Calculations on PuHBrCl (R3m) with HSE yield a theoretical electronic band gap of a single layer of 3.24 eV.

With r2SCAN+rVV10, we obtain for the gold oxide AuO (C2/m) a theoretical electronic band gap of a single layer of 0.34 eV, a theoretical minimum vertical band gap of the free-standing layer of 0.81 eV and a theoretical monolayer band gap with spin-orbit coupling of 0.35 eV.

With HSE, we obtain for CrICl2 (C2/m) a theoretical electronic band gap of a single layer of 2.89 eV.

With r2SCAN+rVV10, we obtain for YInBr6 (C2) a theoretical electronic band gap of a single layer of 3.44 eV.

Calculations on SrMgN (Cmcm) with r2SCAN+rVV10 yield a theoretical electronic band gap of a single layer of 0.00 eV.

Calculations on PaS2I (Pmmn) with HSE yield a theoretical electronic band gap of a single layer of 2.02 eV.

With r2SCAN+rVV10, we obtain for NaH2SeI (Pmma) a theoretical electronic band gap of a single layer of 3.92 eV, a theoretical minimum vertical band gap of the free-standing layer of 3.92 eV and a theoretical monolayer band gap with spin-orbit coupling of 3.73 eV.

Calculations on InSe3 (P1) with HSE yield a theoretical electronic band gap of a single layer of 1.75 eV.

Calculations on GeVTe4 (Cmc21) with HSE yield a theoretical electronic band gap of a single layer of 0.82 eV.

With HSE, we obtain for AsSe2 (C2) a theoretical electronic band gap of a single layer of 2.53 eV.

Calculations on RuOF2 (Pca21) with HSE yield a theoretical electronic band gap of a single layer of 2.22 eV.

With HSE, we obtain for the cobalt hafnium chloride CoHfCl6 (C2/c) a theoretical electronic band gap of a single layer of 4.36 eV.

Calculations on the manganese tungsten chloride MnW2Cl10 (C2/c) with r2SCAN+U+rVV10 yield a theoretical electronic band gap of a single layer of 0.85 eV, a theoretical minimum vertical band gap of the free-standing layer of 0.86 eV and a theoretical monolayer band gap with spin-orbit coupling of 0.76 eV.

Calculations on Li2C2N8·2H2O (P-1) with r2SCAN+rVV10 yield a theoretical electronic band gap of a single layer of 4.58 eV and a theoretical minimum vertical band gap of the free-standing layer of 4.70 eV.

Calculations on C3H5LiO4 (P2_1/c) with HSE yield a theoretical electronic band gap of a single layer of 6.56 eV.

Calculations on AsO2 (P-1) with HSE yield a theoretical electronic band gap of a single layer of 5.15 eV.